{"compound": "Ba2TiSnO6", "space_group": "No. 123", "method": "r2SCAN", "ΔHf [eV per atom]": -3.0}